Formula & Case & Method & Remark & Result \\
\hline
a shorted capacitor of tetragonal (P4mm) BaTiO3 (001) between Ni-ended NiAl(001) electrodes & 16 cation planes thick, ending in TiO2 below and BaO above, CsCl-type NiAl strained to fit the film, abrupt single-domain model, polarized toward the top interface & r2SCAN+rVV10 & not checked against measurements; a band edge is near the Fermi level in r2SCAN+rVV10, so carriers may spill into the film & out-of-plane electric field in the film (negative when opposite to the polarization) -0.1 MV/cm \\
tetragonal P4mm KNbO$_{3}$(001) ferroelectric capacitor with Pt(001) electrodes under short-circuit boundary conditions & 17 cation planes thick, ending in NbO2, fcc Pt strained to fit the film, abrupt single-domain model & PBEsol on r2SCAN+rVV10 geometries & not checked against measurements; sensitive to the k-mesh; carriers spilled into the film in r2SCAN+rVV10, so barriers and fields reflect a pinned band edge, not the interface & out-of-plane electric field in the film (negative when opposite to the polarization) -1.4 MV/cm \\
a shorted capacitor of wurtzite ZnO (0001) between Au(111) electrodes & 8 cation planes thick, fcc Au strained to fit the film, abrupt single-domain model & LDA on r2SCAN+rVV10 geometries & not checked against measurements; an electrode reconstructed; carriers spilled into the film in r2SCAN+rVV10, so barriers and fields reflect a pinned band edge, not the interface & out-of-plane electric field in the film (negative when opposite to the polarization) -2.5 MV/cm \\
a shorted capacitor of wurtzite ZnO (0001) between Rh(111) electrodes & 8 cation planes thick, fcc Rh strained to fit the film, abrupt single-domain model & RPBE on r2SCAN+rVV10 geometries & not checked against measurements; carriers spilled into the film in r2SCAN+rVV10, so barriers and fields reflect a pinned band edge, not the interface & out-of-plane electric field in the film (negative when opposite to the polarization) 3.6 MV/cm \\
MFM capacitor of tetragonal (P4mm) PbTiO$_{3}$ (001) with its Rh-terminated RhAl(001) top and bottom electrodes shorted & 17 cation planes thick, ending in TiO2, CsCl-type RhAl strained to fit the film, abrupt single-domain model & TASK on r2SCAN+rVV10 geometries & not checked against measurements; the electrode is strained by up to 7.8%; carriers spilled into the film in r2SCAN+rVV10, so barriers and fields reflect a pinned band edge, not the interface & out-of-plane electric field in the film (negative when opposite to the polarization) -4.0 MV/cm \\
zero-bias junction of w-AlN(0001) with Co-terminated CoAl(001) on both sides & 8 cation planes thick, CsCl-type CoAl strained to fit the film, abrupt single-domain model & RPBE on r2SCAN+rVV10 geometries & not checked against measurements & out-of-plane electric field in the film (negative when opposite to the polarization) -3.0 MV/cm \\
a shorted capacitor of tetragonal (P4mm) KNbO3 (001) between RuO2-ended SrRuO3(001) electrodes & 17 cation planes thick, ending in KO, cubic perovskite SrRuO3 strained to fit the film, abrupt single-domain model & LDA on r2SCAN+rVV10 geometries & not checked against measurements; sensitive to spin; a band edge may be pinned at the Fermi level & out-of-plane electric field in the film (negative when opposite to the polarization) -2.5 MV/cm \\
t-phase (P42/nmc) Hf$_{0.5}$Zr$_{0.5}$O$_{2}$(100) capacitor with shorted top and bottom Mo(110) electrodes & 8 cation planes thick, ordered alloy, clamped to the polar phase's lattice, pseudocubic indices, fourfold axis in the plane along the polar phase's long axis, bcc Mo strained to fit the film, abrupt single-domain model & r2SCAN+rVV10 & not checked against measurements & absolute value of the out-of-plane field E$_{z}$ in the film 0.1 MV/cm \\
tetragonal P4mm BaTiO$_{3}$(001) ferroelectric capacitor with Rh(001) electrodes under short-circuit boundary conditions & 16 cation planes thick, ending in TiO2 below and BaO above, fcc Rh strained to fit the film, abrupt single-domain model, polarized toward the top interface, reached by spontaneous reversal from the opposite polarity & TASK on r2SCAN+rVV10 geometries & not checked against measurements & out-of-plane electric field in the film (negative when opposite to the polarization) 0.9 MV/cm \\
Ru/o-Hf$_{0.5}$Zr$_{0.5}$O$_{2}$/Ru stack in short circuit ((111)-oriented Pca2_1 film, (0001)-oriented metal) & 6 cation planes thick, ordered alloy, hcp Ru strained to fit the film, abrupt single-domain model, polarization counted from cubic fluorite, with 1/2 O added for each outermost cation at its top interface, polarized away from the top interface & PBEsol on r2SCAN+rVV10 geometries & not checked against measurements & out-of-plane electric field in the film (negative when opposite to the polarization) -1.5 MV/cm \\
zero-bias junction of w-GaN(0001) with C-terminated TiC(111) on both sides & 8 cation planes thick, rock-salt TiC strained to fit the film, single domain & LDA on r2SCAN+rVV10 geometries & not checked against measurements; an interface reacted; a band edge is near the Fermi level in r2SCAN+rVV10, so carriers may spill into the film & out-of-plane electric field in the film (negative when opposite to the polarization) 8.3 MV/cm \\
tetragonal-phase (P4mm) PbZr$_{0.5}$Ti$_{0.5}$O$_{3}$(001) with SrO-terminated SrIrO$_{3}$(001) top and bottom contacts shorted together & 17 cation planes thick, ending in (Zr,Ti)O2, ordered alloy, cubic perovskite SrIrO3 strained to fit the film, abrupt single-domain model & r2SCAN+rVV10 & not checked against measurements; sensitive to spin; a band edge is near the Fermi level in r2SCAN+rVV10, so carriers may spill into the film & out-of-plane electric field in the film (negative when opposite to the polarization) -6.5 MV/cm \\
a shorted capacitor of wurtzite Al0.67Sc0.33N (0001) between Rh(111) electrodes & 8 cation planes thick, ordered alloy with zigzag chains of the rarer cation, fcc Rh strained to fit the film, abrupt single-domain model & TASK on r2SCAN+rVV10 geometries & not checked against measurements & out-of-plane electric field in the film (negative when opposite to the polarization) 0.4 MV/cm \\
zero-bias junction of w-Al$_{0.67}$Sc$_{0.33}$N(0001) with Ti-terminated TiC(111) on both sides & 8 cation planes thick, ordered alloy with zigzag chains of the rarer cation, rock-salt TiC strained to fit the film, abrupt single-domain model & TASK on r2SCAN+rVV10 geometries & not checked against measurements; the electrode is strained by up to 7.1%; a band edge is near the Fermi level in r2SCAN+rVV10, so carriers may spill into the film & out-of-plane electric field in the film (negative when opposite to the polarization) -3.2 MV/cm \\
NiSi$_{2}$(110)/w-AlN(0001)/NiSi$_{2}$(110) heterostructure under short-circuit boundary conditions & 8 cation planes thick, fluorite-type NiSi2 strained to fit the film, abrupt single-domain model & r2SCAN+rVV10 & not checked against measurements; an electrode reconstructed & out-of-plane electric field in the film (negative when opposite to the polarization) 3.9 MV/cm \\
MFM capacitor of tetragonal (P4mm) BaTiO$_{3}$ (001) with its Rh-terminated RhAl(001) top and bottom electrodes shorted & 16 cation planes thick, ending in TiO2 below and BaO above, CsCl-type RhAl strained to fit the film, abrupt single-domain model, polarized toward the top interface, reached by spontaneous reversal from the opposite polarity & TASK on r2SCAN+rVV10 geometries & not checked against measurements; the electrode is strained by up to 5.7% & out-of-plane electric field in the film (negative when opposite to the polarization) 0.2 MV/cm \\
shorted metal-ferroelectric-metal structure of Pca2_1 HfO$_{2}$(111) with Mo-terminated MoN(0001) as top and bottom electrodes & 6 cation planes thick, NiAs-type MoN strained to fit the film, abrupt single-domain model, polarization counted from cubic fluorite & PBEsol on r2SCAN+rVV10 geometries & not checked against measurements; the electrode is strained by up to 5.9% & out-of-plane electric field in the film (negative when opposite to the polarization) -0.7 MV/cm \\
shorted Hf$_{0.5}$Zr$_{0.5}$O$_{2}$-based FeCAP (Pca21 phase, (111) orientation) with VN(111) electrodes terminated by vanadium & 6 cation planes thick, ordered alloy, rock-salt VN strained to fit the film, abrupt single-domain model, polarization counted from cubic fluorite & RPBE on r2SCAN+rVV10 geometries & not checked against measurements; the electrode is strained by up to 6.9%; an electrode reconstructed & out-of-plane electric field in the film (negative when opposite to the polarization) -0.6 MV/cm \\
a shorted capacitor of tetragonal (P42/nmc) ZrO2 (100) between W(110) electrodes & 8 cation planes thick, clamped to the polar phase's lattice, pseudocubic indices, fourfold axis in the plane along the polar phase's long axis, bcc W strained to fit the film, abrupt single-domain model & r2SCAN+rVV10 & not checked against measurements & absolute value of the out-of-plane field E$_{z}$ in the film 0.5 MV/cm \\
tetragonal P4mm BaTiO$_{3}$(001) ferroelectric capacitor with Ir(001) electrodes under short-circuit boundary conditions & 17 cation planes thick, ending in BaO, fcc Ir strained to fit the film, abrupt single-domain model & RPBE on r2SCAN+rVV10 geometries & not checked against measurements; carriers spilled into the film in r2SCAN+rVV10, so barriers and fields reflect a pinned band edge, not the interface & out-of-plane electric field in the film (negative when opposite to the polarization) 2.8 MV/cm \\
short-circuited Rh(111)/wurtzite GaN(0001)/Rh(111) capacitor & 8 cation planes thick, fcc Rh strained to fit the film, abrupt single-domain model & RPBE on r2SCAN+rVV10 geometries & not checked against measurements & out-of-plane electric field in the film (negative when opposite to the polarization) 0.9 MV/cm \\
zero-bias junction of w-Al$_{0.67}$Sc$_{0.33}$N(0001) with N-terminated HfN(111) on both sides & 8 cation planes thick, ordered alloy with zigzag chains of the rarer cation, rock-salt HfN strained to fit the film, abrupt single-domain model & PBEsol in Quantum ESPRESSO on r2SCAN+rVV10 geometries & not checked against measurements; an electrode reconstructed & out-of-plane electric field in the film (negative when opposite to the polarization) -4.2 MV/cm \\
MFM capacitor of tetragonal (P4mm) BaTiO$_{3}$ (001) with its TiN(001) top and bottom electrodes shorted & 16 cation planes thick, ending in TiO2 below and BaO above, rock-salt TiN strained to fit the film, abrupt single-domain model, polarized toward the top interface & r2SCAN+rVV10 & not checked against measurements; the electrode is strained by up to 6.1%; carriers spilled into the film in r2SCAN+rVV10, so barriers and fields reflect a pinned band edge, not the interface & out-of-plane electric field in the film (negative when opposite to the polarization) -0.6 MV/cm \\
shorted metal-ferroelectric-metal structure of Pca2_1 ZrO$_{2}$(001) with N-terminated WN(0001) as top and bottom electrodes & 8 cation planes thick, NiAs-type WN strained to fit the film, abrupt single-domain model, polarization counted from cubic fluorite & PBEsol on r2SCAN+rVV10 geometries & not checked against measurements; the electrode is strained by up to 6.8%; an electrode reconstructed & out-of-plane electric field in the film (negative when opposite to the polarization) 8.7 MV/cm \\
tetragonal-phase (P4mm) BaTiO$_{3}$(001) with SrO-terminated SrMoO$_{3}$(001) top and bottom contacts shorted together & 17 cation planes thick, ending in TiO2, cubic perovskite SrMoO3 strained to fit the film, abrupt single-domain model & RPBE on r2SCAN+rVV10 geometries & not checked against measurements; carriers spilled into the film in r2SCAN+rVV10, so barriers and fields reflect a pinned band edge, not the interface & out-of-plane electric field in the film (negative when opposite to the polarization) -1.4 MV/cm \\
tetragonal-phase (P4mm) PbTiO$_{3}$(001) with SrO-terminated SrRuO$_{3}$(001) top and bottom contacts shorted together & 17 cation planes thick, ending in TiO2, cubic perovskite SrRuO3 strained to fit the film, abrupt single-domain model, with Hf in place of all the outermost cations at its top interface, polarized toward the top interface & PBEsol on r2SCAN+rVV10 geometries & not checked against measurements; sensitive to spin; a band edge is near the Fermi level in r2SCAN+rVV10, so carriers may spill into the film & out-of-plane electric field in the film (negative when opposite to the polarization) -4.2 MV/cm \\
short-circuited Pt(111)/wurtzite Al$_{0.67}$Sc$_{0.33}$N(0001)/Pt(111) capacitor & 8 cation planes thick, ordered alloy with zigzag chains of the rarer cation, fcc Pt strained to fit the film, single domain, with 1 N added for each outermost cation at its top interface, polarized away from the top interface & RPBE on r2SCAN+rVV10 geometries & not checked against measurements; an interface reacted & out-of-plane electric field in the film (negative when opposite to the polarization) -0.7 MV/cm \\
a shorted capacitor of wurtzite ZnO (0001) between Pd(111) electrodes & 8 cation planes thick, fcc Pd strained to fit the film, abrupt single-domain model & RPBE on r2SCAN+rVV10 geometries & not checked against measurements; sensitive to spin; a band edge is near the Fermi level in r2SCAN+rVV10, so carriers may spill into the film & out-of-plane electric field in the film (negative when opposite to the polarization) 0.8 MV/cm \\
tetragonal-phase (P4mm) BaTiO$_{3}$(001) with RuO$_{2}$-terminated SrRuO$_{3}$(001) top and bottom contacts shorted together & 17 cation planes thick, ending in BaO, cubic perovskite SrRuO3 strained to fit the film, abrupt single-domain model, with Pb in place of all the outermost cations at its top interface, polarized away from the top interface & TASK on r2SCAN+rVV10 geometries & not checked against measurements; a band edge is near the Fermi level in r2SCAN+rVV10, so carriers may spill into the film & out-of-plane electric field in the film (negative when opposite to the polarization) -2.4 MV/cm \\
RuO$_{2}$(101)/PbZr$_{0.5}$Ti$_{0.5}$O$_{3}$(001)/RuO$_{2}$(101) capacitor (P4mm film, O-terminated electrodes) under short-circuit conditions & 11 cation planes thick, ending in PbO, ordered alloy, rutile RuO2 strained to fit the film, single domain & RPBE on r2SCAN+rVV10 geometries & not checked against measurements; the electrode is strained by up to 5.5%; an interface reacted & out-of-plane electric field in the film (negative when opposite to the polarization) -3.6 MV/cm \\
short-circuited Cr(110)/wurtzite AlN(0001)/Cr(110) capacitor & 8 cation planes thick, bcc Cr strained to fit the film, abrupt single-domain model & PBEsol on r2SCAN+rVV10 geometries & not checked against measurements & out-of-plane electric field in the film (negative when opposite to the polarization) 4.3 MV/cm \\
a shorted capacitor of wurtzite AlN (0001) between Rh(001) electrodes & 8 cation planes thick, fcc Rh strained to fit the film, abrupt single-domain model & LDA on r2SCAN+rVV10 geometries & not checked against measurements & out-of-plane electric field in the film (negative when opposite to the polarization) -0.5 MV/cm \\